DFT results

cadmium tin arsenide (CdSnAs2) (P-4m2), (100) surface plane, CdAs-terminated, with SnAs beneath by r2SCAN+rVV10 → work function φ 5.22 eV
Nb6SbTe (Pm-3), (100) surface plane, Nb2Te-terminated, with Nb beneath by r2SCAN → work function φ 3.74 eV
triclinic ruthenium tetraphosphide, (11-2) surface plane, P-terminated, with P, 2 P, P, P and 3 Ru beneath by r2SCAN → work function φ 5.14 eV
InGaAlSb3 (Imm2), (001) surface plane, In-terminated, with Sb and Al beneath by r2SCAN+rVV10 → work function φ 4.16 eV
La2NiCuGe4 (Amm2), (113) surface, ending in Ni over Ge by r2SCAN → work function φ 3.80 eV
RuPS (P21/c), (001) surface plane, P-terminated, with S beneath by r2SCAN → work function φ 4.96 eV
YSc2Zn (Immm), (011) surface plane, Sc-terminated, with Zn beneath by r2SCAN → work function φ 3.06 eV
YRhB4 (Pbam), (010) surface plane, terminated by 2 B, with Y beneath by r2SCAN → work function φ 4.26 eV
ScMnSi (P-62m), (11-20) surface plane, terminated by 2 Mn, with 3 Si beneath by r2SCAN → work function φ 3.83 eV
Ba6In5N (R-3c), (0001) surface, ending in half a plane of In over 3 Ba by r2SCAN → work function φ 3.60 eV
Sc3RuZn2 (P4/mmm), (100) surface plane, terminated by a half-occupied layer of Sc, with RuZn2 beneath by r2SCAN → work function φ 3.15 eV
Ca2RhCuGa (Imm2), (011) surface plane, Cu-terminated, with Ca beneath by r2SCAN → work function φ 3.07 eV
SrAu5 (P6/mmm), (0001) surface plane, terminated by 3 Au, with SrAu2 beneath by r2SCAN → work function φ 4.81 eV
Sc2S (P4/nmm), (110) surface plane, Sc2S-terminated, with Sc2S beneath by r2SCAN → work function φ 3.12 eV
Ba2ErCu4O8 (Cmmm), (110) surface, ending in CuO over O by r2SCAN → work function φ 4.66 eV
LaNi2Si (R-3m), (10-11) surface plane, Ni-terminated, with La beneath by r2SCAN → work function φ 3.54 eV
Dy5S7 (C2/m), (001) surface plane, S-terminated, with Dy beneath by r2SCAN → work function φ 3.56 eV
RhIn2 (P4/mmm), (110) surface, ending in half a plane of In over Rh by r2SCAN → work function φ 3.91 eV
Ca2AuZn (Amm2), (011) surface plane, terminated by a half-occupied layer of Ca, with Ca and Au beneath by r2SCAN → work function φ 2.76 eV
Cu2HgIn2S5 (Cm), (001) surface plane, S-terminated, with Cu beneath by r2SCAN → work function φ 5.78 eV
TaAgAu (P4/nmm), (100) surface plane, TaAgAu-terminated, with TaAgAu beneath by r2SCAN → work function φ 4.24 eV
CoBe5 (F-43m), (110) surface plane, terminated by a half-occupied layer of Be, with CoBe3 beneath by r2SCAN → work function φ 4.57 eV
Y4Rh9Ge5 (R-3m), (10-14) surface plane, Y-terminated, with RhGe beneath by r2SCAN → work function φ 4.11 eV
HoCuPb (P63mc), (0001) surface plane, Ho-terminated, with Pb beneath by r2SCAN → work function φ 3.35 eV